DFT results

- β-trisilicon tetranitride (#176), Mg at the Si position adjacent to Si on the N site, charge state 0, Cs symmetry: r2SCAN d_min(Si–N) at the defect 1.869 Å, total spin moment m_spin 1 μB
- hydroxylated monoclinic HfO2(-111), with 2.3 terminal OH and 2.3 bridging OH per nm², Si atom (in C4H12NSi; bonded to N and 2 C, and to O of the surface) of the adsorbed product of the step O-H* + SiMe2(NMe2)2 → O-SiMe2(NMe2)* + HNMe2, coverage 0.76 per nm²: r2SCAN+rVV10 (remark: the product may have lower forms) bond distance R(Si–N) 1.82 Å, bond distance R(Si–C) 1.87 Å, interatomic distance of the Si-O bond (adsorbate to substrate) 1.62 Å, vertical offset Δz from the highest non-H atom of the pre-adsorption surface 1.1 Å